Q: What does r2SCAN give for monoclinic Y2O3 in P2_1/m?
A: The mean distance from Y to its 6 nearest neighbours is 2.324 Å.

Task: estimate the PBEsol result for monoclinic Sc5InYN7 in Cm.
Answer: mean distance from Y to its 6 nearest neighbours 2.340 Å and mean distance from In to its 6 nearest neighbours 2.332 Å